Simulation summary

| formula | space group | theory | remark | energy of mixing from Sr and Mg in the P63/mmc structure [meV/atom] |
|---|---|---|---|---|
| MgSr | Cmmm, No. 65 | PET-OMat-S (machine-learned potential) | doubtful: the cell and its end members may not have kept one structure | -49.54 |